First-principles data

* Ta2MnFeIr2Zn2 (P-4m2, #115): r2SCAN meta-GGA elastic modulus c11 328 GPa, elastic modulus c12 78.8 GPa, elastic modulus c13 186 GPa, elastic modulus c33 219 GPa, elastic modulus c44 129 GPa, elastic modulus c66 32.9 GPa
* Gd2W2O7 (I4_1/a, #88): r2SCAN+U elastic modulus c16 -1.9 GPa